HfSeTe (space group P3m1), sheet, 1 layer by rSCAN (remark: doubtful: it includes the strain energy of another functional's geometry) -> formation energy per atom -1.25 eV per atom
Bi3S6Sb5Se6, 2D sheet by rVV10 -> formation energy per atom -0.29 eV per atom
AsIn3P2 (space group Cm) by PET-MAD-S 1.6+D3(BJ) (machine-learned potential) -> formation energy per atom -0.35 eV per atom
SnPb5Ge6Si8 (space group Pm) by PBEsol (remark: doubtful: it includes the strain energy of another functional's geometry) -> formation energy per atom 0.28 eV per atom